Simulation summary

Calculations on the reaction OH(surface) + 1/2 F2(g) → F(surface) + 1/2 O2(g) + 1/2 H2(g) on silicon (100)-(2×1) whose dimers each hold one OH and one hydrogen, all OH on the same side of the row, after 3.4 OH per nm² are replaced by fluorine (1.18 nm² surface cell) with rev-vdW-DF2//r2SCAN+rVV10 (remark: r2SCAN+rVV10 missed its lab check on metals) yield a mean energy of reaction for building up this coverage from zero of -0.62 eV.